Simulation summary

| crystal | case | functional | remark | (+5/+4) charge transition level above the VBM of amorphous InGa3Zn2O8 [eV] | (+4/+2) charge transition level above the VBM of amorphous InGa3Zn2O8 [eV] |
|---|---|---|---|---|---|
| N substituting for O near the a-HfO2/a-InGa3Zn2O8 interface | 5.5 Å into the amorphous HfO2 from interface 1, at a site bonded to 4 Hf | HISS | one site in one model; includes a wider rearrangement of the stack; not converged with the cell's size; the same calculation in HSE06 missed its lab check | 2.38 | 2.93 |